First-principles data

HSE06 predicts that OsTi7Ga8O28 in P1, #1 has an E_form of -2.4 eV atom⁻¹.
r2SCAN predicts that Al6InAg24GdF48 in P1, #1 has an E_form of -2.2 eV atom⁻¹.
r²SCAN+rVV10 gives In2MgS4 in Pnma, #62 an E_form of -1.0 eV atom⁻¹.
r²SCAN+U predicts that VSi2O6 in P-1 has an E_form of -2.9 eV atom⁻¹.
r2SCAN gives BiYO4 in I41/a, #88 an E_form of -2.2 eV atom⁻¹.
r2SCAN gives Ca3Ba2Si2N6 in C2/m, #12 an E_form of -1.2 eV atom⁻¹.
r2SCAN predicts that Al13Mg13Li3As4Se8S20 in P-42m, #111 has an E_form of -1.3 eV atom⁻¹.
r²SCAN+rVV10 gives V2O11S2 in R32, #155 an E_form of -1.8 eV atom⁻¹.
r2SCAN gives Sn4Rh in P3121, #152 an E_form of -0.2 eV atom⁻¹.
revTPSS predicts that ThSi in I41/amd, #141 has an E_form of -0.8 eV atom⁻¹. In experiments on ThSi (Pnma), the formation enthalpy is -0.653 eV/atom (298 K).
HSE06 predicts that Zn6Cu12Ge5TeSe24 in C2, #5 has an E_form of -0.4 eV atom⁻¹.
vdW-DF3-opt2 predicts that W17TiS36 in P-6m2, #187 has an E_form of -0.9 eV atom⁻¹.